Computed values

r²SCAN+rVV10 gives the reaction O-AlCl2* + OH → O-AlCl(OH)* + Cl (ligand's substitution by a radical; following O-H* + AlCl3 → O-AlCl2* + HCl; the grafted Al is bonded to one O and one OH of the surface) on (101)-oriented alpha-cristobalite SiO₂ with a silanol number of 4.9 OH/nm2 (all single silanols) (simulation cell of area 1.63 nm²) a TS bond length of the new Al-O bond of 1.79 Å and a TS bond length of the scissile Al-Cl bond of 2.70 Å.